Compound & Space group & Method & Result \\
\hline
Pd$_{2}$CuAl$_{3}$ & P4/mmm, no. 123 & r2SCAN & magnitude of C$_{Q}$(Cu) 8.53 MHz; highest-frequency Cu NQR line 4.26 MHz \\
YNiCuAl & R3m, no. 160 & r2SCAN & magnitude of C$_{Q}$(Al) 14.0 MHz; highest-frequency Al NQR line 4.20 MHz \\
C$_{12}$H$_{9}$ClMnN$_{8}$ & P-1, no. 2 & r2SCAN+rVV10 & magnitude of C$_{Q}$(Cl) 69.7 MHz; highest-frequency Cl NQR line 34.9 MHz \\
Ti$_{2}$Ta$_{3}$Ge$_{3}$ & P6$_{3}$/mcm, no. 193 & r2SCAN & magnitude of C$_{Q}$(Ta) 286 MHz; highest-frequency Ta NQR line 60.0 MHz; principal EFG component V$_{zz}$ at the Ge site 10.3 ×10²¹ V/m²; EFG asymmetry parameter η at the Ge site 0.98; magnitude of C$_{Q}$(Ge) 48.9 MHz; highest-frequency Ge NQR line 7.49 MHz \\